Crystal	Space group	Functional	Mean phonon frequency (Ba) [cm-1]	Mean phonon frequency (Mg) [cm-1]	Mean phonon frequency (S) [cm-1]
BaMg2S3	Immm	r2SCAN	76	243	213